{"formula": "Si(100)-(2×1), with one H on each dimer atom", "case": "reaction Si-H* + SiH2I2 → Si-SiH2I* + HI (ligand exchange on a hydrogen-ended surface), 1.18 nm² cell", "xc": "ωB97M-V//r2SCAN+rVV10", "remark": "not checked against measurements", "adsorption energy before reaction (negative if bound) [eV]": -0.50, "energy of reaction between isolated reactants and isolated products [eV]": 0.37, "ΔE_rxn from the separated reactants to the adsorbed products, prior to desorption [eV]": 0.16, "product desorption energy [eV]": 0.20}
{"formula": "low-cristobalite SiO2(101) carrying 4.9 single silanol (≡Si–OH) sites per nm²", "case": "etch step (*O)3SiF + PF5(g) → (*O)2SiF2 + *OPF4 (PF5 breaking the Si-O back bond), cell area 1.63 nm²", "xc": "r2SCAN+rVV10", "remark": "not checked against measurements", "reactant adsorption energy (negative if bound) [eV]": -0.32, "energy of reaction (infinitely separated reactants to product) [eV]": 0.40, "ΔE_rxn (separated reactants → product, best site found) [eV]": 0.32}